{"compound": "hydrogen-passivated Si(100)-2×1 surface with one H bonded to each dimer Si atom", "system": "reaction Si-H* + InMe2(dmp) → Si-InMe(dmp)* + CH4 (ligand exchange on a hydrogen-ended surface; dmp = 3-dimethylaminopropyl), calculated in a cell of 1.18 square nanometers", "method": "RPBE//r²SCAN+rVV10", "remark": "not checked against measurements; includes a rearrangement after desorption", "overall barrier (largest rise from any state to a later one, desorption included) [eV]": 1.76}
{"compound": "Mo", "space_group": "Im-3m", "system": "N-N pair (interstitial N), 108-site supercell", "method": "PBEsol on rescaled r²SCAN geometries", "remark": "not checked against measurements; the interaction reaches far, so further shells and periodic images may matter", "binding energy (of the most stable configuration found, positive if they attract) [eV]": 0.325}
{"compound": "reaction Ni(CH2CHCH2)2(g) → Ni(s) + 4/3 CH3CHCH2(g) + C2H2(g)", "method": "ωB97M(2) with measured sublimation enthalpies", "remark": "the same calculation in ωB97M-V missed its lab check", "reaction enthalpy at 298 K [eV]": 1.82}
{"compound": "hexagonal niobium nitride NbN", "space_group": "P-6m2, no. 187", "system": "point defect Rh_N, chemical potentials bounded by the elemental phases or spontaneous vacancy formation, competing compounds not considered", "method": "r²SCAN", "remark": "not checked against measurements", "solution energy (Nb-rich, Rh from bulk Rh) [eV]": 6.20, "solution energy (N-rich, Rh from bulk Rh) [eV]": 8.86}
{"compound": "gaseous Nb(NEt2)3", "system": "name: tris(diethylamido)niobium", "method": "binary-encounter-Bethe (BEB) theory on G0W0 levels//ωB97X-D3(BJ)", "remark": "not checked against measurements", "total electron-impact ionization cross section at 8 eV [Å²]": 1.03, "total electron-impact ionization cross section at 10 eV [Å²]": 2.82, "total electron-impact ionization cross section at 12 eV [Å²]": 4.91, "total electron-impact ionization cross section at 15 eV [Å²]": 10.5, "total electron-impact ionization cross section at 20 eV [Å²]": 21.8, "total electron-impact ionization cross section at 30 eV [Å²]": 37.6}
{"compound": "Pt(CH3)2(CO)2 adsorbed on Si-terminated PtSi(011) (axes b < a < c) precovered with 3.8 N(CH3)2 per nm²", "system": "1.58 nm² of surface per periodic cell", "method": "rev-vdW-DF2", "remark": "this method missed its lab check on clean surfaces; it may split as it lands", "change in adsorption energy from the clean surface (positive if weaker) [eV]": 0.61}
{"compound": "gallium nitride GaN", "system": "N_i–Sc_Ga pair, charge 0, spin 1/2, about C1 symmetry, nucleus: Ga with 4 N at 1.93 to 1.96 Å, 4.48 Å from the atom with the most spin", "method": "HSE", "quadrupole coupling eQVzz/h of ⁶⁹Ga [MHz]": 5.33, "field-gradient asymmetry η": 0.79, "net spin on the atom (in its Voronoi cell) [electrons]": 0.002, "net s spin on the atom (in its PAW sphere) [electrons]": 0.001, "net p spin on the atom (in its PAW sphere) [electrons]": 0.002}
{"compound": "4H-SiC", "space_group": "P63mc", "system": "P on Si's site next to S on C's site, 4H polytype, charge +1, Cs symmetry, local vibrational mode: the 3rd highest of 3, mostly of atoms other than the defect's P, in a phonon gap", "method": "r²SCAN", "remark": "its lab check passed, but had no case like this", "harmonic wavenumber [cm-1]": 684, "harmonic wavenumber (¹³C in place of ¹²C at a C 1.80 Å from the defect's P) [cm-1]": 668}
{"compound": "a-In–Ga–Zn–O with cation ratio In:Ga:Zn = 3:1:1", "system": "O atom (bonded to 3 In and 1 Zn at 1.87 to 2.27 Å), quenched, defect-free, sample ID 7", "method": "HSE06 on r²SCAN geometries", "remark": "such values missed their lab check; a learned potential made the glass", "quadrupole coupling C_Q of ¹⁷O [MHz]": 2.69}
{"compound": "the reactant complex of the gas-phase protolysis WCl5 + PH3 → W(PH2)Cl4 + HCl", "system": "doublet", "method": "ωB97M-V//ωB97X-D3(BJ)", "remark": "not checked against measurements; strong spin-orbit coupling is left out", "enthalpy at 298 K relative to the separated reactants [kJ/mol]": -67.3}
{"compound": "non-crystalline InGaZnO4", "system": "one Ne atom, lowest-energy solute site in one amorphous cell, centred 2.09 Å from the nearest atom of the solute-free host, minimum solute–host separation r(Ne–O) = 2.42 Å", "method": "PBE0-D3(BJ) on r²SCAN+rVV10 geometries", "remark": "not checked against measurements; a learned potential made the glass", "solution energy (from the free gas, negative if bound) [eV]": 0.66}
{"compound": "Zn substituting for Al at the Σ3 (111)[1-10] symmetric tilt grain boundary in CsCl-type IrAl", "system": "substituting on the most compressed Al site, one solute atom per 0.62 nm²", "method": "r²SCAN", "remark": "not checked against measurements", "segregation energy from a substitutional site in bulk IrAl (negative if bound) [eV]": 0.46}
{"compound": "bare m-HfO2(-111)", "system": "reaction Sn(NMe2)4 → Sn(NMe2)3* + NMe2* (dissociative adsorption), cell cross-section 1.31 nm² parallel to the surface", "method": "RPBE//r²SCAN+rVV10", "remark": "r2SCAN+rVV10 missed its lab check on barriers; a higher saddle may lie on the way; a lower path may exist; crowded by its periodic images; the saddle covers only a later part of the step", "activation barrier (from the adsorbed state) [eV]": 0.66, "transition-state energy (relative to the separated reactants) [eV]": 0.90, "overall barrier (largest rise from any state to a later one) [eV]": 0.90}
{"compound": "TiN", "space_group": "Fm-3m", "system": "free-standing 1.26 nm diameter [111] nanowire, 96 atoms per repeat, as Ti48N48, 300 K, current along the wire", "method": "PBEsol on rescaled r²SCAN geometries", "remark": "not checked against measurements", "ballistic conductance [G₀]": 5.14, "ballistic conductance per cross-sectional area [×10¹⁵ S/m²]": 0.325, "ratio to the bulk's ballistic conductance per area": 0.244, "ratio to the bulk's conductivity (at the same constant relaxation time)": 0.0622, "share of the ballistic conductance in the majority spin channel [%]": 60}
{"compound": "*WO2Cl2 + *H → *WO2Cl + *HCl on tetragonal WSi2(112), Si-terminated, with 7.2 H/nm² preadsorbed", "system": "1.24 nm² of surface per periodic cell", "method": "r²SCAN+rVV10//rev-vdW-DF2", "remark": "the same calculation in rev-vdW-DF2 missed its lab check on clean surfaces' barriers; the layer rearranges into a higher form than its reference, and a lower one may exist", "activation barrier from the separately adsorbed reactants [eV]": 1.83, "energy of the transition state less that on the clean surface, both relative to the gas [eV]": 0.28}
{"compound": "amorphous SiO2 with 4.1 OH per nm²", "system": "etch step (*O)2Si(OH)2 + HF(g) + HF(g) → (*O)SiF(OH)2 + *OH + HF(g) (HF breaking the Si-O back bond, with a second HF as the proton's relay), at a site where one Si atom starts bonded to O at 1.60, O at 1.63, O at 1.64, O at 1.64 Å, 1.45 nm² cell", "method": "r²SCAN+rVV10", "remark": "one patch of a glass that a learned potential made; one site of one small amorphous model; the surface is metastable, as it has a lower form", "zero-point correction to the activation barrier (from the adsorbed state) [eV]": -0.05, "zero-point correction to the transition-state energy (relative to the separated reactants) [eV]": 0.11, "zero-point correction to the co-adsorption energy of both molecules before reaction [eV]": 0.16, "zero-point correction to the reaction energy (from the separated reactants to the separated products) [eV]": 0.08}
{"compound": "clean Ru(0001) surface", "system": "band of the C-C stretch of CH bonded to two C and Ru (mixed with the skeletal bend at Ru bonded to two C and 9 Ru; the 4th highest in wavenumber of 5 such; one mode per cell) at the reacting site after the step RuCp2 → Ru(C5H5)* + C5H5*, cell covering 1.0 square nanometres", "method": "r²SCAN+rVV10", "remark": "not checked against measurements; the product may have lower forms", "infrared intensity (per cell, field normal to the surface) [km/mol]": 1.3}
{"compound": "H interstitial near the interface of pseudomorphic Al0.25Ga0.75As with GaAs(001)", "system": "interface 1, 5.7 Å into the GaAs, charge-dependent bonding: 1 As + 1 Ga (q = +1), 1 Ga (q = -1)", "method": "r²SCAN", "remark": "one site in one model; shallow levels aren't counted; its depth differs with its charge", "stable charge with the Fermi level at the VBM of GaAs [e]": 1, "stable charge with the Fermi level at the CBM of GaAs [e]": -1}
{"compound": "wet-etch reaction in which liquid water breaks the Si-Si bond of silicon modeled as a Si(SiH3)F2-SiH3 cluster", "system": "1 extra explicit H2O, pure water, direct path, no adduct", "method": "LC-ωPBE-D3(BJ)/SMD//B3LYP-D4", "remark": "this method missed its lab check", "Gibbs energy barrier at 25 °C (largest rise from the reactants or any minimum reached first) [kJ/mol]": 123.3, "log10 of the Eyring rate per bond in s⁻¹ (25 °C, in pure water)": -8.8}
{"compound": "interstitial Ag in amorphous Ta2O5", "system": "charge q = +1, E_F − E_VBM = E_g/2, mean of the per-cell minimum-energy sites", "method": "r²SCAN+rVV10 on r²SCAN geometries", "remark": "not checked against measurements; a learned potential made the glass; the glass settled further in some cells", "solution energy (against bulk Ag) [eV]": 0.08, "solution energy (against a free Ag atom) [eV]": -3.09}
{"compound": "clean Rh(111) surface", "system": "Mo atom (bonded to O and 4 Cl, and to Rh of the surface) of intact adsorbed MoOCl4, adsorption density 1.01 nm⁻²", "method": "PBEsol ΔSCF on r²SCAN+rVV10 geometries", "remark": "its lab check passed, but had no case like this; its calibration, in a metal, may not carry over; at best metastable, as a reacted form is lower; less sure for a transition metal in a compound", "core-level Mo 3d5/2 binding energy (from the Fermi level, calibrated to one measured line) [eV]": 229.04}
{"compound": "gas-phase ion-pair formation e⁻ + ScCp2Br → ScCp2⁺ + Br⁻ + e⁻", "method": "r²SCAN-D4//ωB97X-D3(BJ)", "remark": "not checked against measurements", "thermochemical threshold energy at 0 K [eV]": 6.28}
{"compound": "cubic C", "space_group": "Fd-3m, no. 227", "system": "point defect In_C, charge 0, spin 1/2, about C3v symmetry, nucleus: C with 4 C at 1.52 to 1.54 Å, 3.66 Å from the atom with the most spin, mean of 3 alike", "method": "HSE", "principal ¹³C hyperfine value (smallest in size) [MHz]": 4.94, "principal ¹³C hyperfine value (middle in size) [MHz]": 5.06, "principal ¹³C hyperfine value (largest in size) [MHz]": 10.0, "core-polarization part of the isotropic ¹³C hyperfine coupling [MHz]": -1.35}
{"compound": "gaseous Hf(NHMe)(NMe2)3", "system": "name: tris(dimethylamido)(methylamido)hafnium", "method": "G0W0@ωB97X-D3(BJ)//ωB97X-D3(BJ)", "remark": "not checked against measurements", "binding energy of occupied level 7 (counted from the highest, with levels of like energy grouped) [eV]": 12.8, "binding energy of occupied level 8 (counted from the highest, with levels of like energy grouped) [eV]": 13.6, "binding energy of occupied level 9 (counted from the highest, with levels of like energy grouped) [eV]": 13.7, "binding energy of occupied level 10 (counted from the highest, with levels of like energy grouped) [eV]": 14.4, "binding energy of occupied level 11 (counted from the highest, with levels of like energy grouped) [eV]": 14.8, "binding energy of occupied level 12 (counted from the highest, with levels of like energy grouped) [eV]": 15.2}